nickel(III) fluoride (R-3, rhombohedral), (11-20) surface, thickness t = 9.6 Å by HSE06 → total magnetic moment per atom 0.2 μB/atom
U2RuC2 (I4/mmm, tetragonal), (001) surface, thickness t = 12.3 Å by r2SCAN (remark: doubtful) → total magnetic moment per atom 0.4 μB/atom